Simulation summary

| Compound | Symmetry | Case | Theory | Remark | Result |
|---|---|---|---|---|---|
| tantalum (Ta) | No. 229 | [100] tensile deformation with full transverse and shear relaxation | r2SCAN | - | elastic strain energy per atom under a tensile strain of 15% 131.5 meV atom⁻¹; elastic strain energy per atom under a tensile strain of 16.4% 150.9 meV atom⁻¹; elastic strain energy per atom under a tensile strain of 17.5% 166.0 meV atom⁻¹; elastic strain energy per atom under a tensile strain of 18.1% 174.3 meV atom⁻¹; elastic strain energy per atom under a tensile strain of 18.8% 182.4 meV atom⁻¹; elastic strain energy per atom under a tensile strain of 20% 197.7 meV atom⁻¹ |
| AlN | P63mc | wurtzite structure, in biaxial tension in (10-10), equal strains in the plane, free along its normal | r2SCAN | - | strain energy at 12% biaxial strain 338.8 meV atom⁻¹; strain energy at 14% biaxial strain 443.0 meV atom⁻¹; strain energy at 16% biaxial strain 553.6 meV atom⁻¹; strain energy at 18% biaxial strain 666.9 meV atom⁻¹; strain energy at 20% biaxial strain 775.6 meV atom⁻¹ |
| LiNbO3 | R3c | LiNbO3-type structure, in tension along [0001], other stresses relaxed | r2SCAN | past the first instability in r2SCAN | elastic strain energy per atom under a tensile strain of 12.5% 92.7 meV atom⁻¹; elastic strain energy per atom under a tensile strain of 15% 128.5 meV atom⁻¹; elastic strain energy per atom under a tensile strain of 17.5% 167.2 meV atom⁻¹; elastic strain energy per atom under a tensile strain of 20% 207.6 meV atom⁻¹; elastic strain energy per atom under a tensile strain of 22.5% 248.3 meV atom⁻¹; elastic strain energy per atom under a tensile strain of 25% 288.6 meV atom⁻¹ |
| hafnium oxide (HfO2) | No. 14 | baddeleyite-type, a < b < c setting, β = 100°, [100] compression with zero transverse and shear stresses | r2SCAN | - | strain energy at 0.8% compressive strain 0.6 meV atom⁻¹; strain energy at 2% compressive strain 3.5 meV atom⁻¹; strain energy at 4% compressive strain 13.4 meV atom⁻¹; strain energy at 6% compressive strain 29.1 meV atom⁻¹; strain energy at 8% compressive strain 49.8 meV atom⁻¹; strain energy at 10% compressive strain 74.1 meV atom⁻¹ |
| Mo | Im-3m | in shear on (110) along [1-10], other stresses relaxed | r2SCAN | - | strain energy at 17.5% shear strain 213.7 meV atom⁻¹; strain energy at 18.4% shear strain 230.2 meV atom⁻¹; strain energy at 19.2% shear strain 245.9 meV atom⁻¹; strain energy at 21% shear strain 274.8 meV atom⁻¹ |
| gallium nitride (GaN) | No. 186 | WZ, (0001)[2-1-10] shear loading, other σij = 0 | r2SCAN | - | strain energy at 21% shear strain 141.5 meV atom⁻¹; strain energy at 24.5% shear strain 187.4 meV atom⁻¹; strain energy at 28% shear strain 236.6 meV atom⁻¹; strain energy at 31.5% shear strain 287.6 meV atom⁻¹; strain energy at 35% shear strain 338.6 meV atom⁻¹ |
| ruthenium monosilicide (RuSi) | No. 221 | [111] tensile deformation with full transverse and shear relaxation | r2SCAN | - | elastic strain energy per atom under a tensile strain of 1% 0.8 meV atom⁻¹; elastic strain energy per atom under a tensile strain of 2.5% 4.9 meV atom⁻¹; elastic strain energy per atom under a tensile strain of 5% 19.3 meV atom⁻¹; elastic strain energy per atom under a tensile strain of 7.5% 41.6 meV atom⁻¹ |
| Al | Fm-3m | in tension along [211], other stresses relaxed | r2SCAN | past the first instability in r2SCAN | elastic strain energy per atom under a tensile strain of 15% 84.3 meV atom⁻¹; elastic strain energy per atom under a tensile strain of 17.5% 105.9 meV atom⁻¹; elastic strain energy per atom under a tensile strain of 20% 127.4 meV atom⁻¹; elastic strain energy per atom under a tensile strain of 22.5% 148.2 meV atom⁻¹ |
| MgO | Fm-3m | in tension along [111], other stresses relaxed | r2SCAN | - | elastic strain energy per atom under a tensile strain of 1% 1.1 meV atom⁻¹; elastic strain energy per atom under a tensile strain of 2.5% 6.5 meV atom⁻¹; elastic strain energy per atom under a tensile strain of 5% 25.7 meV atom⁻¹; elastic strain energy per atom under a tensile strain of 7.5% 57.0 meV atom⁻¹; elastic strain energy per atom under a tensile strain of 10% 99.9 meV atom⁻¹; elastic strain energy per atom under a tensile strain of 12.5% 153.5 meV atom⁻¹ |
| RuAl | Pm-3m | in shear on (123) along [-1-11], other stresses relaxed | r2SCAN | - | strain energy at 1.4% shear strain 0.8 meV atom⁻¹; strain energy at 3.5% shear strain 5.1 meV atom⁻¹; strain energy at 7% shear strain 20.2 meV atom⁻¹; strain energy at 10.5% shear strain 44.9 meV atom⁻¹; strain energy at 14% shear strain 78.2 meV atom⁻¹; strain energy at 17.5% shear strain 119.2 meV atom⁻¹ |
| gallium arsenide (GaAs) | No. 216 | sheared along [100] on (001), cell otherwise free to relax | r2SCAN | - | strain energy at 1.4% shear strain 0.8 meV atom⁻¹; strain energy at 3.5% shear strain 5.2 meV atom⁻¹; strain energy at 7% shear strain 20.9 meV atom⁻¹; strain energy at 10.5% shear strain 46.6 meV atom⁻¹; strain energy at 14% shear strain 82.2 meV atom⁻¹; strain energy at 17.5% shear strain 126.5 meV atom⁻¹ |
| gallium oxide (Ga2O3) | No. 12 | isostructural with β-Ga2O3, b < c < a setting, β = 104°, [010] compressive loading, remaining stresses relaxed to zero | r2SCAN | past the first instability in r2SCAN | strain energy at 12% compressive strain 175.2 meV atom⁻¹; strain energy at 14% compressive strain 249.5 meV atom⁻¹; strain energy at 16% compressive strain 341.4 meV atom⁻¹; strain energy at 18% compressive strain 453.1 meV atom⁻¹; strain energy at 20% compressive strain 587.9 meV atom⁻¹; strain energy at 22% compressive strain 749.3 meV atom⁻¹ |
| C | Fd-3m | in tension along [210], other stresses relaxed | r2SCAN | past the first instability in r2SCAN | elastic strain energy per atom under a tensile strain of 20% 558.2 meV atom⁻¹; elastic strain energy per atom under a tensile strain of 22.5% 669.2 meV atom⁻¹; elastic strain energy per atom under a tensile strain of 25% 781.1 meV atom⁻¹; elastic strain energy per atom under a tensile strain of 27.5% 891.8 meV atom⁻¹; elastic strain energy per atom under a tensile strain of 30% 998.9 meV atom⁻¹ |
| indium phosphide (InP) | No. 216 | ordered alloy with C substituting for 1 of 8 P atoms, electrically neutral F-43m cell of In8P7C, tensile test along [111], fully relaxed apart from the imposed strain | r2SCAN | - | elastic strain energy per atom under a tensile strain of 1% 0.8 meV atom⁻¹; elastic strain energy per atom under a tensile strain of 2.5% 4.7 meV atom⁻¹; elastic strain energy per atom under a tensile strain of 5% 18.6 meV atom⁻¹; elastic strain energy per atom under a tensile strain of 7.5% 41.6 meV atom⁻¹; elastic strain energy per atom under a tensile strain of 10% 73.0 meV atom⁻¹; elastic strain energy per atom under a tensile strain of 12.5% 111.5 meV atom⁻¹ |
| Si | Fd-3m | in shear on (111) along [11-2], other stresses relaxed | r2SCAN | - | strain energy at 21% shear strain 133.0 meV atom⁻¹; strain energy at 24.5% shear strain 171.5 meV atom⁻¹; strain energy at 28% shear strain 211.9 meV atom⁻¹; strain energy at 31.5% shear strain 254.0 meV atom⁻¹; strain energy at 35% shear strain 296.4 meV atom⁻¹; strain energy at 38.5% shear strain 339.0 meV atom⁻¹ |
| nickel monosilicide (NiSi) | No. 62 | MnP structure with b < a < c, under uniaxial tensile stress in the [100] direction | r2SCAN | - | elastic strain energy per atom under a tensile strain of 1% 0.7 meV atom⁻¹; elastic strain energy per atom under a tensile strain of 2.5% 3.6 meV atom⁻¹; elastic strain energy per atom under a tensile strain of 3.1% 5.4 meV atom⁻¹; elastic strain energy per atom under a tensile strain of 3.8% 7.7 meV atom⁻¹; elastic strain energy per atom under a tensile strain of 4.1% 8.9 meV atom⁻¹ |
| SiC | P63mc | 4H polytype, in hydrostatic tension | r2SCAN | - | energy change ΔE from the unstrained state at 12% average linear strain 675.2 meV atom⁻¹; energy change ΔE from the unstrained state at 14% average linear strain 869.2 meV atom⁻¹; energy change ΔE from the unstrained state at 16% average linear strain 1073.5 meV atom⁻¹; energy change ΔE from the unstrained state at 18% average linear strain 1284.9 meV atom⁻¹ |
| zinc oxide (ZnO) | No. 186 | WZ, (0001)[1-100] shear loading, other σij = 0 | r2SCAN | - | strain energy at 21% shear strain 58.0 meV atom⁻¹; strain energy at 24.5% shear strain 77.0 meV atom⁻¹; strain energy at 28% shear strain 97.6 meV atom⁻¹; strain energy at 31.5% shear strain 119.0 meV atom⁻¹; strain energy at 35% shear strain 140.3 meV atom⁻¹; strain energy at 38.5% shear strain 159.5 meV atom⁻¹ |
| cobalt disilicide (CoSi2) | No. 225 | CaF2 prototype, biaxial strain εxx = εyy > 0 with σzz = 0, z normal to (100) | r2SCAN | - | strain energy at 12% biaxial strain 251.3 meV atom⁻¹ |
| LiTaO3 | R3c | LiNbO3-type structure, in compression along [0001], other stresses relaxed | r2SCAN | past the first instability in r2SCAN | strain energy at 26% compressive strain 576.9 meV atom⁻¹; strain energy at 28% compressive strain 665.2 meV atom⁻¹; strain energy at 28.5% compressive strain 687.6 meV atom⁻¹; strain energy at 29% compressive strain 710.3 meV atom⁻¹; strain energy at 29.5% compressive strain 733.0 meV atom⁻¹; strain energy at 30% compressive strain 756.2 meV atom⁻¹ |
| Ru | P63/mmc | in tension along [10-10], other stresses relaxed | r2SCAN | - | elastic strain energy per atom under a tensile strain of 15% 320.7 meV atom⁻¹; elastic strain energy per atom under a tensile strain of 17.5% 400.4 meV atom⁻¹; elastic strain energy per atom under a tensile strain of 20% 477.6 meV atom⁻¹ |
| germanium (Ge) | No. 227 | [111] tensile deformation with full transverse and shear relaxation | r2SCAN | - | elastic strain energy per atom under a tensile strain of 15% 184.7 meV atom⁻¹; elastic strain energy per atom under a tensile strain of 17.5% 234.6 meV atom⁻¹; elastic strain energy per atom under a tensile strain of 20% 284.8 meV atom⁻¹; elastic strain energy per atom under a tensile strain of 22.5% 332.9 meV atom⁻¹ |
| tungsten (W) | No. 229 | sheared along [1-11] on (110), cell otherwise free to relax | r2SCAN | - | strain energy at 1.4% shear strain 1.7 meV atom⁻¹; strain energy at 3.5% shear strain 10.4 meV atom⁻¹; strain energy at 7% shear strain 40.1 meV atom⁻¹; strain energy at 10.5% shear strain 86.7 meV atom⁻¹; strain energy at 14% shear strain 145.7 meV atom⁻¹; strain energy at 17.5% shear strain 210.9 meV atom⁻¹ |
| tungsten disilicide (WSi2) | No. 139 | C11b structure, uniaxial compression along [001], all other stress components relaxed | r2SCAN | past the first instability in r2SCAN | strain energy at 30% compressive strain 4779.6 meV atom⁻¹ |
| platinum (Pt) | No. 225 | sheared along [1-10] on (111), cell otherwise free to relax | r2SCAN | a lower, probably false magnetic state was set aside | strain energy at 7% shear strain 6.2 meV atom⁻¹ |
| molybdenum disilicide (MoSi2) | No. 139 | C11b-type, under negative hydrostatic pressure | r2SCAN | - | energy change ΔE from the unstrained state at 12% average linear strain 778.5 meV atom⁻¹; energy change ΔE from the unstrained state at 14% average linear strain 984.9 meV atom⁻¹ |
| silica (SiO2) | No. 152 | α-quartz structure, uniaxial tension along [0001], all other stress components relaxed | r2SCAN | - | elastic strain energy per atom under a tensile strain of 1% 0.4 meV atom⁻¹; elastic strain energy per atom under a tensile strain of 2.5% 2.5 meV atom⁻¹; elastic strain energy per atom under a tensile strain of 5% 9.8 meV atom⁻¹; elastic strain energy per atom under a tensile strain of 7.5% 21.8 meV atom⁻¹; elastic strain energy per atom under a tensile strain of 10% 38.2 meV atom⁻¹; elastic strain energy per atom under a tensile strain of 12.5% 59.7 meV atom⁻¹ |
| Cu | Fm-3m | in compression along [100], other stresses relaxed | r2SCAN | - | strain energy at 0.8% compressive strain 0.2 meV atom⁻¹; strain energy at 2% compressive strain 1.1 meV atom⁻¹; strain energy at 4% compressive strain 4.1 meV atom⁻¹; strain energy at 6% compressive strain 8.7 meV atom⁻¹; strain energy at 7% compressive strain 11.3 meV atom⁻¹; strain energy at 7.5% compressive strain 12.6 meV atom⁻¹ |